First-principles data

We ran OFR2 on MoNbW2C2 (Pm) (remark: doubtful: it includes the strain energy of another functional's geometry) and found that its formation enthalpy is -0.2 eV atom⁻¹.

We ran DFT (PBEsol) on Sc$_{2}$Y$_{2}$SeS$_{3}$ (Pm) and found that its formation enthalpy is -2.0 eV atom⁻¹.

We ran DFT (PBEsol) on GaGePb (R-3m) and found that its formation enthalpy is 0.2 eV atom⁻¹.

When PbSnGe$_{7}$Si (Cm) is calculated with BEEF-vdW, the formation enthalpy is 0.1 eV atom⁻¹.

We ran DFT (r2SCAN) on Ga$_{6}$P$_{3}$As$_{2}$Sb (P3m1) and found that its formation enthalpy is -0.4 eV atom⁻¹.

We ran SOGGA on AgRhW$_{2}$ (I4/mmm) and found that its formation enthalpy is 0.4 eV atom⁻¹.

When Al$_{3}$Ga$_{4}$InSb$_{8}$ (R3m) is calculated with DFT (PBEsol), the formation enthalpy is -0.1 eV atom⁻¹.

When Na3ClF2 (P-3m1) is calculated with SOGGA11, the formation enthalpy is -2.2 eV atom⁻¹.

We ran hybrid DFT (HSE06) on CuCo$_{2}$Zr$_{2}$ (Immm) and found that its formation enthalpy is 0.0 eV atom⁻¹.

When CaO$_{2}$ (calcium peroxide) (Cmcm) is calculated with RPA@r2SCAN, the formation enthalpy is -2.1 eV atom⁻¹. Measurements on CaO2 (I4/mmm) find a formation enthalpy of -157.5 kcal/mol.

We ran DFT (PBEsol) on Ag$_{3}$CuGe$_{2}$S$_{4}$Te$_{2}$ (P1) and found that its formation enthalpy is -0.2 eV atom⁻¹.

We ran hybrid DFT (HSE06) on TiRuGe (P-6m2) (remark: doubtful: it includes the strain energy of another functional's geometry) and found that its formation enthalpy is -0.6 eV atom⁻¹.

When PtSrBaI (P2$_{1}$/m) is calculated with DFT (PBEsol), the formation enthalpy is -1.2 eV atom⁻¹.

We ran DFT (r2SCAN) on ordered In$_{0.4}$Ga$_{0.6}$Sb (I-4m2) and found that its formation enthalpy is -0.2 eV atom⁻¹.

We ran hybrid DFT (HSE06) on In$_{2}$As (P6$_{3}$/mmc) and found that its formation enthalpy is 0.0 eV atom⁻¹.

We ran DFT (LDA) on Zn$_{2}$Cd$_{2}$Se$_{3}$Te (Pm) and found that its formation enthalpy is -0.5 eV atom⁻¹.